crystal, system, method, remark, "In 1s binding energy shift in the initial-state approximation, relative to the In mean in the pristine film [eV]", "initial-state contribution to the In 1s binding energy shift, referenced to the same atom with no defect present [eV]"
amorphous InGaZnO4 (cooled at 270 K/ps), "In atom (bonded to 6 O; to 5 O without the defect; 3.85 Å from the defect) at an O vacancy holding one H (charge -1; as H on metal; the missing O was bonded to 1 In and 2 Ga; nearest metals Ga at 1.7 Å, Ga at 1.8 Å, In at 2.5 Å, Ga at 3.4 Å and Zn at 3.4 Å)", r²SCAN, "not checked against measurements; a learned potential made the glass; metals trap two of the electrons, and in HSE06 such forms are almost never as stable as charge +1; includes a lasting rearrangement of the glass; without the cell's charged background, about 0.2 eV higher per unit of positive charge; with the core hole its sign may differ", -0.21, -0.11
non-crystalline In-Zn oxide of metal composition In:Zn = 2:1, "In atom (bonded to 6 O; to 5 O without the defect; 2.64 Å from the defect) at interstitial H (charge -1; as a hydroxyl; nearest metals In at 2.6 Å, Zn at 2.7 Å, In at 2.7 Å, In at 2.7 Å and Zn at 2.8 Å)", r²SCAN, "not checked against measurements; a learned potential made the glass; it may ionize in a larger cell; metals trap two of the electrons, and in HSE06 such forms are almost never as stable as charge +1; without the cell's charged background, about 0.2 eV higher per unit of positive charge; with the core hole its sign may differ", -0.66, -0.29
amorphous In2O3, "In atom (bonded to 4 O; to 5 O without the defect; 2.92 Å from the defect) at interstitial H (charge -1; as H on metal; nearest metals In at 1.9 Å, In at 2.0 Å, In at 2.9 Å, In at 3.1 Å and In at 3.1 Å)", r²SCAN, "not checked against measurements; a learned potential made the glass; usually not the lowest form at this charge; without the cell's charged background, about 0.2 eV higher per unit of positive charge; with the core hole its sign may differ", -0.05, 0.21
amorphous phase of In-Ga-Zn-O with 3:1:2 cation stoichiometry, "In atom (bonded to 5 O; 3.98 Å from the defect) at interstitial H (charge -1; as H on metal; nearest metals Zn at 1.8 Å, In at 1.9 Å, Zn at 2.5 Å, In at 2.7 Å and Ga at 3.3 Å)", r²SCAN, "not checked against measurements; a learned potential made the glass; usually not the lowest form at this charge; includes a lasting rearrangement of the glass; without the cell's charged background, about 0.2 eV higher per unit of positive charge; with the core hole its sign may differ", 0.28, -0.05
amorphous In-Ga oxide (In:Ga = 1:1), "In atom (bonded to 5 O and 1 H; to 6 O without the defect; 2.13 Å from the defect) at an O vacancy holding one H (charge +1; as H on metal; the missing O was bonded to 4 In; nearest metals In at 2.2 Å, In at 2.3 Å, In at 2.4 Å, In at 2.5 Å and In at 3.7 Å)", r²SCAN, "not checked against measurements; a learned potential made the glass; without the cell's charged background, about 0.2 eV higher per unit of positive charge; with the core hole its sign may differ", -0.03, 0.29
non-crystalline In-Ga oxide of metal composition In:Ga = 3:1, "In atom (with a share of the trapped electrons; neighbours O at 2.14, 2.17, 2.19 and 2.22 Å; nearest metal In at 2.71 Å; 3.7 Å from the defect) at an O vacancy holding one H (charge -1; as H on metal; the missing O was bonded to 2 In and 2 Ga; nearest metals Ga at 2.0 Å, In at 2.2 Å, In at 2.4 Å, Ga at 2.5 Å and Ga at 3.3 Å)", r²SCAN, "not checked against measurements; a learned potential made the glass; it may ionize in a larger cell; metals trap two of the electrons, and in HSE06 such forms are almost never as stable as charge +1; includes a lasting rearrangement of the glass; without the cell's charged background, about 0.2 eV higher per unit of positive charge; with the core hole its sign may differ", 0.00, 0.54
amorphous phase of In-Ga-Zn-O with 2:1:1 cation stoichiometry, "In atom (bonded to 5 O; 3.49 Å from the defect) at interstitial H (charge +1; as a hydroxyl; nearest metals In at 2.7 Å, In at 2.7 Å, In at 2.8 Å, In at 3.2 Å and Ga at 3.4 Å)", r²SCAN, "not checked against measurements; a learned potential made the glass; without the cell's charged background, about 0.2 eV higher per unit of positive charge; with the core hole its sign may differ", -0.13, 0.01
amorphous phase of In-Ga-Zn-O with 2:2:1 cation stoichiometry, "In atom (bonded to 6 O; 3.58 Å from the defect) at interstitial H (charge -1; as H on metal; nearest metals In at 1.8 Å, In at 2.1 Å, Ga at 3.3 Å, Zn at 3.4 Å and In at 3.6 Å)", r²SCAN, "not checked against measurements; a learned potential made the glass; usually not the lowest form at this charge; without the cell's charged background, about 0.2 eV higher per unit of positive charge; with the core hole its sign may differ", 0.24, -0.02
amorphous phase of In-Ga-Zn-O with 5:1:3 cation stoichiometry, "In atom (bonded to 6 O; 3.83 Å from the defect) at an O vacancy (charge 0; the missing O was bonded to 2 In, 1 Ga and 1 Zn; nearest metals In at 1.6 Å, In at 2.0 Å, Zn at 2.5 Å, Ga at 2.8 Å and Zn at 3.6 Å)", r²SCAN, not checked against measurements; a learned potential made the glass; with the core hole its sign may differ, -0.39, -0.13
amorphous In-Ga-Zn oxide (In:Ga:Zn = 10:1:1), "In atom (bonded to 5 O; 3.60 Å from the defect) at interstitial H (charge -1; as H on metal; nearest metals In at 1.9 Å, In at 2.3 Å, In at 2.9 Å, Ga at 3.1 Å and Ga at 3.4 Å)", r²SCAN, "not checked against measurements; a learned potential made the glass; usually not the lowest form at this charge; without the cell's charged background, about 0.2 eV higher per unit of positive charge; with the core hole its sign may differ", -0.13, 0.05
amorphous phase of In-Ga-Zn-O with 3:1:1 cation stoichiometry, "In atom (bonded to 5 O; 2.50 Å from the defect) at an O vacancy holding one H (charge -1; as H on metal; the missing O was bonded to 3 In and 1 Ga; nearest metals Ga at 1.4 Å, In at 2.0 Å, In at 2.5 Å, In at 3.6 Å and Ga at 3.9 Å)", r²SCAN, "not checked against measurements; a learned potential made the glass; metals trap two of the electrons, and in HSE06 such forms are almost never as stable as charge +1; without the cell's charged background, about 0.2 eV higher per unit of positive charge; with the core hole its sign may differ", 0.61, 0.25
amorphous phase of In-Ga-Zn-O with 4:2:3 cation stoichiometry, "In atom (with a share of the trapped electrons; neighbours O at 2.16, 2.22 and 2.26 Å; H at 2.28 Å; nearest metal In at 2.80 Å; 1.71 Å from the defect) at an O vacancy holding one H (charge -1; as H on metal; the missing O was bonded to 2 In and 1 Zn; nearest metals In at 1.7 Å, In at 2.1 Å, Zn at 2.1 Å, In at 3.4 Å and In at 3.5 Å)", r²SCAN, "not checked against measurements; a learned potential made the glass; metals trap two of the electrons, and in HSE06 such forms are almost never as stable as charge +1; without the cell's charged background, about 0.2 eV higher per unit of positive charge; with the core hole its sign may differ", 0.76, 0.48
non-crystalline In-Zn oxide of metal composition In:Zn = 1:1, "In atom (bonded to 6 O; 3.88 Å from the defect) at interstitial H (charge -1; as H on metal; nearest metals Zn at 1.8 Å, In at 1.9 Å, Zn at 2.0 Å, Zn at 3.0 Å and In at 3.1 Å)", r²SCAN, "not checked against measurements; a learned potential made the glass; it may ionize in a larger cell; usually not the lowest form at this charge; without the cell's charged background, about 0.2 eV higher per unit of positive charge; with the core hole its sign may differ", 0.10, 0.04
amorphous phase of In-Ga-Zn-O with 5:1:6 cation stoichiometry, "In atom (bonded to 6 O; to 5 O without the defect; 2.56 Å from the defect) at interstitial H (charge -1; as a hydroxyl; nearest metals Zn at 2.4 Å, Zn at 2.5 Å, In at 2.6 Å, In at 2.6 Å and In at 3.1 Å)", r²SCAN, "not checked against measurements; a learned potential made the glass; it may ionize in a larger cell; metals trap two of the electrons, and in HSE06 such forms are almost never as stable as charge +1; includes a lasting rearrangement of the glass; without the cell's charged background, about 0.2 eV higher per unit of positive charge; with the core hole its sign may differ", 0.29, 0.18
amorphous phase of In-Ga-Zn-O with 1:1:2 cation stoichiometry, "In atom (bonded to 6 O; 2.75 Å from the defect) at interstitial H (charge -1; as a hydroxyl; nearest metals Zn at 2.4 Å, Zn at 2.5 Å, In at 2.7 Å, Zn at 2.8 Å and Zn at 3.3 Å)", r²SCAN, "not checked against measurements; a learned potential made the glass; metals trap two of the electrons, and in HSE06 such forms are almost never as stable as charge +1; includes a lasting rearrangement of the glass; without the cell's charged background, about 0.2 eV higher per unit of positive charge; with the core hole its sign may differ", 0.07, 0.31
non-crystalline In-Zn oxide of metal composition In:Zn = 1:2, "In atom (bonded to 6 O; 2.58 Å from the defect) at interstitial H (charge -1; as a hydroxyl; nearest metals Zn at 2.4 Å, Zn at 2.5 Å, In at 2.6 Å, In at 2.6 Å and In at 2.8 Å)", r²SCAN, "not checked against measurements; a learned potential made the glass; it may ionize in a larger cell; metals trap two of the electrons, and in HSE06 such forms are almost never as stable as charge +1; includes a lasting rearrangement of the glass; without the cell's charged background, about 0.2 eV higher per unit of positive charge; with the core hole its sign may differ", -0.21, -0.24